Calculated properties

compound  symmetry  case  theory  remark  result
Ru adatom on Ru$_{2}$Al$_{3}$(103) (Os$_{2}$Al$_{3}$-type, Al/Ru-terminated)  -  without reconstruction, thermodynamically most stable termination  PBEsol  the same calculation in r2SCAN missed its lab check on pure metals' adatoms; a lower path may exist; uses lower magnetic states in which it wasn't relaxed  migration barrier (across [010]) 2.34 eV; activation energy of diffusion, formation plus migration (across [010], stoichiometric crystal at 300 °C) 3.42 eV
Ir  #225  Sb substituting for Ir at the unstable stacking fault for 1/6[11$\bar{2}$] slip on (111)  r2SCAN  -  Bader charge of Sb (on the site nearest the fault plane) 0.99 e; distance from Sb to its nearest atom (on the site nearest the fault plane) 2.702 Å; Bader charge of Sb (far from the fault) 1.03 e; distance from Sb to its nearest atom (far from the fault) 2.75 Å; relaxation volume (far from the fault) 5.0 Å³
NH$_{3}$(a) → NH$_{2}$(a) + H(a) on the Mo(110) surface with a preadsorbed bromine density of 3.6 atoms/nm²  -  slab cell with a surface area of 1.12 nm²  harmonic transition-state theory on rev-vdW-DF2  this method missed its lab check on clean surfaces' barriers  log10 of the forward rate constant in s⁻¹ (200 °C) 6.4; log10 of the forward rate constant in s⁻¹ (300 °C) 7.5; log10 of the forward rate constant in s⁻¹ (400 °C) 8.2; log10 of the backward rate constant in s⁻¹ (300 °C, per site at unit coverages) 0.2
otherwise H-terminated Si$_{0.5}$Ge$_{0.5}$(001)-(2×1)  -  band of the antisymmetric Si-H stretch of SiH3 bonded to Si (4 modes per cell) at the reacting site after the step Si2H6(g) → SiH3* + SiH3* (at the two atoms of one dimer (bare Si and bare Si)), 2.5 nm² per periodic cell  r²SCAN+rVV10  not checked against measurements; this method's intensities are noisy on Si and Ge, and weak ones by twofold or more; the product may have lower forms  infrared intensity (per cell, field normal to the surface) 15 km/mol
first transition state in the aqueous cleavage of the Ge-O bond of Ge(OH)3-OGe(OH)3 (a cluster model of GeO2) by H2O2 (keeping its O-O bond)  -  3 further explicit waters, etchant at 1 mol/L, associative path; at this point: Ge-O forms and H transfer  ωB97M-V/SMD//B3LYP-D4  -  Ge-O Wiberg bond order (bond to the leaving group) 0.69; intrinsic atomic orbital charge on the central Ge 1.72 e; intrinsic atomic orbital charge on the leaving O -0.95 e; Ge-O Wiberg bond order (forming bond) 0.37
slab model of the monoclinic ZrO$_{2}$ (001) surface (P21/c, free-standing, 6 cation layers)  -  F substituted for O at 2 F per O, 2 O replaced per 27 Å² on each face  one-shot HSE06 on r²SCAN+rVV10 orbitals and geometries  this method missed its lab check; the k-mesh can miss a band edge  ionisation energy (from the bulk band edge, mean of both faces) 10.06 eV
W  -  substitutional Ge  RPBE  the same calculation in PBEsol missed its lab check  relaxation volume -1.1 Å³; slope of the formation energy with tensile biaxial strain in the (110) plane 24 meV/%; slope of the formation energy with tensile strain under uniaxial stress along [100] 9 meV/%
gas-phase dissociation WCpH2⁻ → WH2 + Cp⁻  -  -  ωB97M-V//ωB97X-D3(BJ)  not checked against measurements  dissociation energy at 0 K 3.36 eV